Computed values

- Zr4Cu2O in Fd-3m: r2SCAN+rVV10 formation energy -1.00 eV per atom
- triclinic Bi$_3$Ge$_6$WO$_{18}$ in #1: r2SCAN formation energy -1.61 eV per atom
- tetragonal TlPd$_5$Si in #123: r2SCAN formation energy -0.46 eV per atom
- Li3Pd3Tl2 in R3m: r2SCAN formation energy -0.39 eV per atom
- orthorhombic V$_5$Si in #65: PBEsol formation energy -0.27 eV per atom
- hexagonal RhLa$_2$Si$_3$ in #191: r2SCAN formation energy -0.99 eV per atom
- orthorhombic GaAuSr in #62: r2SCAN+rVV10 formation energy -0.69 eV per atom
- alpha-bismuth niobate: HSE06 formation energy -2.14 eV per atom
- orthorhombic RhZrP in #62: r2SCAN formation energy -1.40 eV per atom
- Al8In3LuSb12 in P1, #1: HSEsol formation energy -0.26 eV per atom
- hexagonal Zr$_5$Sb$_3$Se in #193: r2SCAN+rVV10 formation energy -0.99 eV per atom
- YbNiH3 in Pm-3m: r2SCAN formation energy -0.55 eV per atom